Within DFT-LDA, NbNBr (P3m1) is found to have a volume of 16.6 Å³/atom.
Within rev-vdW-DF2, a neutral selenium antisite on the molybdenum site (SeMo) in TaMoS3Se (P3m1) (periodic cell with 24 atoms) is found to have a density of states within about 0.4 eV of the Fermi level of 0.488 states/eV per atom.
A two-dimensional structure of CdCl2-type CdBr2 (1L) was studied in PBE+D3(BJ), where its theoretical band gap equals 3.29 eV. Experiment gives bulk CdBr2 (R-3m) a band gap of 4.5 eV.
A selenium atom occupying a phosphorus lattice site (SeP) (next to 3 Al and 1 Ga) in GaAlP2 (R3m) (+4.5% biaxial strain in the (0001) plane (cubic {111}), 1 in 14 substituted) was studied in DFT (PBEsol), where its lattice constant a equals 4.031 Å, its lattice constant c equals 18.42 Å, its mean distance from the doped site to its 4 nearest neighbours equals 2.575 Å and its change in volume per atom equals -0.425 %.
A bismuth atom occupying a selenium lattice site (BiSe) (site 2 of 2) in WMo3Se4Te4 (P-6m2) (25% Bi doping) was studied in DFT (PBE), where its theoretical gap between filled and empty levels equals 0.000 eV.
A phosphorus atom occupying a carbon lattice site (PC) (next to 3 Ti and 3 W) in WTi3C4 (R-3m) (substitution level 1/16) was studied in DFT (PBEsol), where its density of states within about 0.4 eV of the Fermi level equals 0.232 states/eV per atom.
Within rev-vdW-DF2, CdFeCl4 (C2/m) is found to have a net magnetic moment of 0.67 μB/atom.
Within DFT (r2SCAN), Sn2GeSiO8 (C2) is found to have a theoretical widest gap near the Fermi level of 3.304 eV and a theoretical gap between filled and empty levels of 3.304 eV.
Within PET-OMat-S (machine-learned potential), the (11-20) surface of RuCuAl4 (R-3m) (6.1 Å thick film) is found to have a surface energy of 1.30 J/m2.
Within PBE+D3(BJ), Pb3SnI8 (P2/m) is found to have a formation energy of -0.90 eV/atom.
Within DFT-LDA, a neutral Li-on-Sb antisite in Li3Sb (Pm-3m) (32-atom cell) is found to have a density of states within about 0.4 eV of the Fermi level of 0.276 states/eV per atom.
The (11-20) surface of K2ClBr (R-3m) (8.8 Å thick film) was studied in hybrid DFT (HSE06), where its electron affinity equals 1.24 eV.
Within DFT (r2SCAN), the (11-20) surface of Ba2Li2CS (P-6m2) (4.1 Å thick film) is found to have a surface energy of 0.37 J/m2.
A neutral aluminum-site vacancy (VAl) (next to 3 Ag and 9 Al) in AgAl3 (C2/m) (supercell size: 36 atoms, chemical potential limit: Ag-rich) was studied in DFT (PBE) (remark: doubtful), where its formation energy equals 0.50 eV.
Within DFT (PBE), YGaAl2O6 (R3) is found to have a hole mass (harmonic mean over directions) of 2.371 m_e and an energy of mixing from GaAlO3 and YAlO3 in the R32 structure of -13.74 meV/atom.
A sheet of BiSbTe3 (P21/m) (1 layer) was studied in r2SCAN+D3(BJ), where its electron affinity equals 4.24 eV.
Within DFT-LDA, TiPtSi2 (Pmc21) is found to have a theoretical band gap of 0.00 eV.
A bismuth atom occupying a selenium lattice site (BiSe) in PdSe2 (Pa-3) (12.5% Bi doping) was studied in DFT-LDA, where its density of states within about 0.4 eV of the Fermi level equals 0.552 states/eV per atom.
Within DFT (PBEsol), the (001) surface of ZrSb (P213) (5.6 Å thick film) is found to have a mean distance to the nearest neighbour of 2.940 Å, a distance between the film's outermost nuclei of 3.833 Å and a shortest distance between two atoms of 2.940 Å.
MgAl (P2/m) was studied in DFT (PBEsol), where its shortest distance between two atoms equals 2.837 Å.
Within DFT (PBE), a nitrogen atom occupying a carbon lattice site (NC) (site 4 of 4) in ZrTa6C7 (C2/m) (substitution level 1/21) is found to have a density of states within about 0.4 eV of the Fermi level of 0.306 states/eV per atom.
The (110) surface of CoNiGeSi (Pmm2) (8.9 Å film) was studied in DFT-LDA (remark: doubtful: it includes the strain energy of another functional's geometry), where its surface energy equals 1.37 J/m2.
NbMo2 (P-3m1) was studied in MS2, where its density of states within about 0.2 eV of the Fermi level equals 0.836 states/eV per atom.
Within DFT-LDA, Cs2Ge2Cl3Br3 (Cm) (remark: doubtful: the gap is so narrow that the bands may be inverted) is found to have a mean electron effective mass of 0.07 m_e.